InGaZnO4 in the amorphous phase, O atom (neighbours Zn at 1.96 Å (which has 3 O), In at 2.02 Å (5 O), In at 2.18 Å (6 O); 3.08 Å from the defect) at an O vacancy holding one H (charge +1; as H on metal; the missing O was bonded to 1 In and 3 Zn; nearest metals Zn at 1.9 Å, Zn at 2.0 Å, In at 2.0 Å, Zn at 2.8 Å and Zn at 3.3 Å) by LAK ΔSCF on r²SCAN geometries (remark: not checked against measurements; a learned potential made the glass; includes a lasting rearrangement of the glass; without the cell's charged background, about 0.2 eV higher per unit of positive charge) -> O 1s binding energy relative to the average for oxygen in the defect-free film -0.34 eV